Simulation summary

MACE-MPA-0 (machine-learned potential) predicts that alpha-AuTi3 has a formation energy from the elements of -0.23 eV per atom.

GGA-PBEsol predicts that strontium molybdenum oxide (SrMoO4) (space group P2_1/m) has a formation energy from the elements of -2.54 eV per atom. Experimentally, SrMoO4 (I41/a) has a formation enthalpy of -1561.1 kJ/mol (298 K).

r2SCAN+D3(BJ) predicts that Ga2In2Te5Se (space group Cm) has a formation energy from the elements of -0.42 eV per atom.

HSE06 hybrid DFT predicts that GaAl3N2P2 (space group P3m1) has a formation energy from the elements of -0.57 eV per atom.

r2SCAN+SOC predicts that Zr2TiAu intermetallic (space group P4_2/mmc) has a formation energy from the elements of -0.37 eV per atom.

r2SCAN meta-GGA gives In2AlAs2Sb (space group P3m1) a formation energy from the elements of -0.33 eV per atom.

GGA-PBEsol predicts that VHfCN (space group I4_1md) has a formation energy from the elements of -1.05 eV per atom.

HSE06 hybrid DFT predicts that scandium lead antimonide (Sc2PbSb) (space group R-3m) has a formation energy from the elements of -0.74 eV per atom.

vdW-DF2 predicts that LaScRh intermetallic (space group P4/nmm) (remark: doubtful: it relaxed to a cell whose proportions differ from the given one's by over 8%) has a formation energy from the elements of -0.73 eV per atom.

r2SCAN meta-GGA predicts that Mg2SeTe (space group R3m) has a formation energy from the elements of -1.24 eV per atom.

r2SCAN meta-GGA predicts that HfAgSn intermetallic (space group P6_3mc) has a formation energy from the elements of -0.14 eV per atom.

DFT-LDA predicts that YPdGa6 intermetallic (space group P4/mmm) (remark: doubtful: it includes the strain energy of another functional's geometry) has a formation energy from the elements of -0.47 eV per atom.

DFT-LDA predicts that calcium indium lead bromide (CaIn2PbBr6) (space group R3) (remark: doubtful: it includes the strain energy of another functional's geometry) has a formation energy from the elements of -1.32 eV per atom.

r2SCAN meta-GGA predicts that tin selenide (Sn3Se4) (space group C2/m) has a formation energy from the elements of -0.38 eV per atom.

GGA-PBEsol predicts that scandium indium gold oxide (Sc2InAuO6) (space group P-1) has a formation energy from the elements of -2.25 eV per atom.

optB86b-vdW gives RuRhPt2Al4 intermetallic (space group P4mm) (remark: doubtful: it includes the strain energy of another functional's geometry) a formation energy from the elements of -0.92 eV per atom.